DFT results

DFT (LDA) predicts that MoSi$_{3}$C$_{4}$ [P3m1, trigonal] ([11$\bar{2}$0]–[1$\bar{1}$00] shear strain: +3%) has a calculated band gap of 0.00 eV. PET-MAD-S 1.6+D3(BJ) (machine-learned potential) gives ZrSnS4 [P2/m] a shear modulus (Hill average) of 21.67 GPa, a Young's modulus (Hill average) of 53.99 GPa and a Poisson's ratio (Hill average) of 0.246. optB88-vdW predicts that aluminium oxychloride [Pmmn, orthorhombic] has a bulk modulus of 53 GPa. SevenNet-l3i5 (machine-learned potential) predicts that BaCa$_{4}$Si$_{3}$ [P4/mmm, tetragonal] has a volume of 30.1 Å³/atom.